formula & space group & case & theory & remark & highest optical phonon frequency at Γ [cm^-1] \\
\hline
orthorhombic KAu2PSe4 & I222 & under 4.5 GPa pressure & PBEsol & without LO-TO splitting & 413 \\
monoclinic ordered RbSi0.5Ge0.5H3 & Pm & - & r²SCAN & without LO-TO splitting & 1953 \\
AuIrS2 & R-3m & - & PET-OMat-S (machine-learned potential) & without LO-TO splitting & 434 \\
trigonal Ti4Si2CN & P-3m1 & - & HSE06 & without LO-TO splitting & 673 \\